First-principles data

CCSD(T)//ωB97X-D3(BJ) predicts that the gas-phase dissociative ionization e⁻ + SnEtCl → SnEt⁺ + Cl + 2 e⁻ (remark: not checked against measurements) has a thermodynamic threshold (T = 0 K) of 10.67 eV.

r2SCAN-D4//ωB97X-D3(BJ) predicts that the reaction SiCl₂(NCO)(g) + e⁻ → SiCl(NCO)⁻(g) + Cl(g) (remark: not checked against measurements) has a thermodynamic threshold (T = 0 K) of 1.81 eV.

CCSD(T)//ωB97X-D3(BJ) gives the electron-induced dipolar dissociation of gaseous HSCH₂CH₂SH into H⁻ and rearranged HSCH₂CH₂S⁺ (parent molecule: 1,2-ethanedithiol) (remark: not checked against measurements) a thermodynamic threshold (T = 0 K) of 9.69 eV.

B2GP-PLYP-D3(BJ)//ωB97X-D3(BJ) gives the gas-phase ion-pair formation e⁻ + NbMe → Nb⁺ + CH3⁻ + e⁻ (remark: not checked against measurements; an atom's spin-orbit lowering may be too small) a thermodynamic threshold (T = 0 K) of 9.27 eV.

PBE0-D3(BJ)//ωB97X-D3(BJ) gives the gas-phase dissociative electron attachment e⁻ + TiF(NMe2) → TiF⁻ + NMe2 (remark: not checked against measurements) a thermodynamic threshold (T = 0 K) of 2.62 eV.

CCSD(T)//ωB97X-D3(BJ) predicts that the gas-phase dissociative ionization e⁻ + VOBr3 → VBr3⁺ + O + 2 e⁻ (remark: not checked against measurements; some of this molecule's thresholds have a large triples correction) has a thermodynamic threshold (T = 0 K) of 14.75 eV.

ωB97M-V//ωB97X-D3(BJ) gives the gas-phase dissociative electron attachment e⁻ + WCl5(OEt) → WCl4(OEt)⁻ + Cl (remark: not checked against measurements; far from the other functionals) a thermodynamic threshold (T = 0 K) of -0.89 eV.

r2SCAN-D4//ωB97X-D3(BJ) predicts that the gas-phase dissociative ionization e⁻ + iPr-amd → CH3CHNC(CH3)NCH(CH3)2⁺ + CH3 + 2 e⁻ (parent molecule: the neutral radical of the N,N'-diisopropylacetamidinato ligand) (remark: not checked against measurements) has a thermodynamic threshold (T = 0 K) of 8.71 eV.

CCSD(T)//ωB97X-D3(BJ) predicts that the reaction CHFClI(g) + e⁻ → CHFCl⁻(g) + I(g) (remark: not checked against measurements) has a thermodynamic threshold (T = 0 K) of 0.89 eV.

r2SCAN-D4//ωB97X-D3(BJ) predicts that the gas-phase ion-pair formation e⁻ + GaCl3(SMe2) → GaCl2(SMe2)⁺ + Cl⁻ + e⁻ (remark: not checked against measurements) has a thermodynamic threshold (T = 0 K) of 7.31 eV.

B2GP-PLYP-D3(BJ)//ωB97X-D3(BJ) predicts that the gas-phase dissociative electron attachment e⁻ + Cu(NMe2)2 → Cu(NMe2)⁻ + NMe2 (remark: not checked against measurements) has a thermodynamic threshold (T = 0 K) of 1.08 eV.

ωB97M-V//ωB97X-D3(BJ) predicts that the gas-phase dissociative electron attachment e⁻ + GeMe3(OSiH3) → GeMe3⁻ + SiH3O (remark: not checked against measurements) has a thermodynamic threshold (T = 0 K) of 3.57 eV.

ωB97M-V//ωB97X-D3(BJ) gives the gas-phase dissociative ionization e⁻ + (CF3)2CHOH → CF3CHOH + CF3⁺ + 2 e⁻ (parent molecule: hexafluoroisopropanol) a thermodynamic threshold (T = 0 K) of 12.76 eV.

r2SCAN-D4//ωB97X-D3(BJ) predicts that gas-phase dissociative attachment (e + Hf(GeH₃)Cl₃ → GeH₃ + HfCl₃⁻) (remark: not checked against measurements) has a thermodynamic threshold (T = 0 K) of 1.45 eV.

CCSD(T)//ωB97X-D3(BJ) gives dissociative ionization of gas-phase NbOBr by electron impact to give NbO⁺ + Br + 2e⁻ (remark: not checked against measurements; some of this molecule's thresholds have a large triples correction) a thermodynamic threshold (T = 0 K) of 11.00 eV.

ωB97M-V//ωB97X-D3(BJ) gives the gas-phase ion-pair formation e⁻ + RhCp(C2H4) → RhCp⁻ + C2H4⁺ + e⁻ (remark: not checked against measurements) a thermodynamic threshold (T = 0 K) of 11.39 eV.

B2GP-PLYP-D3(BJ)//ωB97X-D3(BJ) gives the gas-phase dissociative ionization e⁻ + Hf(NEtMe)4 → Hf(NEtMe)3⁺ (rearranged) + NEtMe + 2 e⁻ (remark: not checked against measurements) a thermodynamic threshold (T = 0 K) of 8.95 eV.

B2GP-PLYP-D3(BJ)//ωB97X-D3(BJ) predicts that the gas-phase dissociative ionization e⁻ + SnCl3(StBu) → SnCl2(StBu)⁺ + Cl + 2 e⁻ (remark: not checked against measurements) has a thermodynamic threshold (T = 0 K) of 11.08 eV.

PBE0-D3(BJ)//ωB97X-D3(BJ) gives the gas-phase dissociative electron attachment e⁻ + PhPO3H2 → Ph⁻ + PO(OH)2 (parent molecule: phenylphosphonic acid) (remark: not checked against measurements) a thermodynamic threshold (T = 0 K) of 3.30 eV.

r2SCAN-D4//ωB97X-D3(BJ) predicts that the dissociative (e,2e) reaction of gas-phase TiHF₃ leading to neutral TiHF₂ and the F⁺ ion (remark: not checked against measurements) has a thermodynamic threshold (T = 0 K) of 23.74 eV.

CCSD(T)//ωB97X-D3(BJ) gives the reaction WO(NH₂)₂(g) + e⁻ → W(NH₂)₂(g) + O⁻(g) (remark: not checked against measurements; some of this molecule's thresholds have a large triples correction; a ground state's spin is unsure) a thermodynamic threshold (T = 0 K) of 6.70 eV.

PBE0-D3(BJ)//ωB97X-D3(BJ) gives the gas-phase dissociative ionization e⁻ + Hf(NMe2)4 → Hf(NMe2)3⁺ + NMe2 + 2 e⁻ (remark: not checked against measurements) a thermodynamic threshold (T = 0 K) of 9.19 eV.

r2SCAN-D4//ωB97X-D3(BJ) predicts that the gas-phase dissociative ionization e⁻ + Nb(NtBu)(NEt2) → Nb(NEt2) + NtBu⁺ (rearranged) + 2 e⁻ (remark: not checked against measurements; a ground state's spin is unsure) has a thermodynamic threshold (T = 0 K) of 10.85 eV.

ωB97M-V//ωB97X-D3(BJ) predicts that the gas-phase dissociative ionization e⁻ + Mo(NtBu)2(NH2)2 → Mo(NtBu)2(NH2)⁺ + NH2 + 2 e⁻ (remark: not checked against measurements) has a thermodynamic threshold (T = 0 K) of 10.27 eV.

ωB97M-V//ωB97X-D3(BJ) predicts that the O⁻ + ReO⁺ ion-pair channel of gas-phase ReO₂ under electron impact (remark: not checked against measurements; a ground state's spin is unsure) has a thermodynamic threshold (T = 0 K) of 13.69 eV.

r2SCAN-D4//ωB97X-D3(BJ) gives the dissociative (e,2e) reaction of gas-phase MoCl₂Br₂ leading to neutral MoClBr₂ and the Cl⁺ ion (remark: not checked against measurements) a thermodynamic threshold (T = 0 K) of 16.71 eV.

ωB97M-V//ωB97X-D3(BJ) predicts that the gas-phase dissociative electron attachment e⁻ + Ti(NH2)(NMe2)2 → Ti(NMe2)2⁻ + NH2 (remark: not checked against measurements) has a thermodynamic threshold (T = 0 K) of 3.74 eV.

r2SCAN-D4//ωB97X-D3(BJ) gives the gas-phase dissociative ionization e⁻ + GaH(OEt) → Ga(OEt)⁺ + H + 2 e⁻ (remark: not checked against measurements) a thermodynamic threshold (T = 0 K) of 9.99 eV.

B2GP-PLYP-D3(BJ)//ωB97X-D3(BJ) gives gas-phase dissociative attachment (e + Rh(OH)₂ → OH + Rh(OH)⁻) (remark: not checked against measurements; a ground state's spin is unsure) a thermodynamic threshold (T = 0 K) of 2.34 eV.

r2SCAN-D4//ωB97X-D3(BJ) predicts that the gas-phase dissociative ionization e⁻ + ZnEt(tBu) → Zn(tBu) + C2H5⁺ + 2 e⁻ (remark: not checked against measurements) has a thermodynamic threshold (T = 0 K) of 10.70 eV.

B2GP-PLYP-D3(BJ)//ωB97X-D3(BJ) gives the gas-phase dissociative electron attachment e⁻ + Mo(NtBu)F → Mo(NtBu)⁻ + F (remark: not checked against measurements; spin-contaminated) a thermodynamic threshold (T = 0 K) of 5.62 eV.

B2GP-PLYP-D3(BJ)//ωB97X-D3(BJ) predicts that the reaction ZrCl₂I(g) + e⁻ → ZrClI⁻(g) + Cl(g) (remark: not checked against measurements; a ground state's spin is unsure) has a thermodynamic threshold (T = 0 K) of 3.73 eV.